Simulation summary

Task: estimate the r2SCAN's bands fitted to HSE06's (with spin-orbit coupling) result for ZrGe2O6 [P-31m].
Answer: HSE06+SOC band gap of the bands used 5.36 eV

Q: What does r2SCAN's bands fitted to HSE06's (with spin-orbit coupling) give for Cu2InBS4 [I-4]?
A: The HSE06+SOC band gap of the bands used is 2.44 eV.

Task: estimate the r2SCAN's bands fitted to HSE06's (with spin-orbit coupling) result for HgIn4P4S [I-4] (temperature: 900, bands: hse06, carriers: holes, doping: 19).
Answer: HSE06+SOC band gap of the bands used 0.99 eV

Task: estimate the r2SCAN's bands fitted to HSE06's (with spin-orbit coupling) result for the potassium calcium bismuth chloride KCaBiCl6 [P-31c].
Answer: HSE06+SOC band gap of the bands used 4.04 eV

Task: estimate the r2SCAN's bands fitted to HSE06's (with spin-orbit coupling) result for ordered CuIn0.5Al0.5Se0.5S1.5 [P1].
Answer: HSE06+SOC band gap of the bands used 1.88 eV

Task: estimate the r2SCAN's bands fitted to HSE06's (with spin-orbit coupling) result for TlTeI3 [P1].
Answer: HSE06+SOC band gap of the bands used 1.76 eV

Q: What does r2SCAN's bands fitted to HSE06's (with spin-orbit coupling) give for the strontium tin oxide SrSn2O3 [Pnma]?
A: The HSE06+SOC band gap of the bands used is 1.45 eV.

Q: What does r2SCAN's bands fitted to HSE06's (with spin-orbit coupling) give for the zirconium tin telluride ZrSnTe4 [Cmc21]?
A: The HSE06+SOC band gap of the bands used is 0.50 eV.

Task: estimate the r2SCAN's bands fitted to HSE06's (with spin-orbit coupling) result for Na5CuI4 [I4/mmm] (temperature: 300, bands: hse06, carriers: holes, doping: 19).
Answer: HSE06+SOC band gap of the bands used 1.76 eV

Task: estimate the r2SCAN's bands fitted to HSE06's (with spin-orbit coupling) result for ordered W0.875Mo0.125Se2 [P-6m2].
Answer: HSE06+SOC band gap of the bands used 1.40 eV

Q: What does r2SCAN's bands fitted to HSE06's (with spin-orbit coupling) give for Ge2SiSe6 [C2/c]?
A: The HSE06+SOC band gap of the bands used is 1.99 eV.

Task: estimate the r2SCAN's bands fitted to HSE06's (with spin-orbit coupling) result for ordered Mg0.75Zn0.25Se [P-43m].
Answer: HSE06+SOC band gap of the bands used 3.11 eV

Q: What does r2SCAN's bands fitted to HSE06's (with spin-orbit coupling) give for CaGeTe2 [Pm]?
A: The HSE06+SOC band gap of the bands used is 1.14 eV.

Task: estimate the r2SCAN's bands fitted to HSE06's (with spin-orbit coupling) result for ordered MgTe0.25Se0.5S0.25 [P-4m2].
Answer: HSE06+SOC band gap of the bands used 2.76 eV

Task: estimate the r2SCAN's bands fitted to HSE06's (with spin-orbit coupling) result for tin selenohypodiphosphate [Pc].
Answer: HSE06+SOC band gap of the bands used 1.94 eV

Q: What does r2SCAN's bands fitted to HSE06's (with spin-orbit coupling) give for molybdenum diselenide [R3m]?
A: The HSE06+SOC band gap of the bands used is 1.10 eV.